First-principles data

Task: estimate the LAK on r²SCAN geometries result for a Zn atom (neighbours O at 1.99, 2.03, 2.08 and 2.09 Å; H at 1.83 Å; nearest metal Zn at 2.93 Å; 1.83 Å from the defect) at interstitial H (charge -1; as H on metal; nearest metals Zn at 1.8 Å, In at 1.9 Å, Zn at 2.7 Å, Ga at 2.7 Å and In at 2.8 Å) in low-density non-crystalline InGaZnO4 (mass density 5.24 g/cm³) (remark: such values missed their lab check; a learned potential made the glass; usually not the lowest form at this charge; includes a lasting rearrangement of the glass).
Answer: quadrupole coupling C_Q of ⁶⁷Zn 14.6 MHz and field-gradient asymmetry η 0.51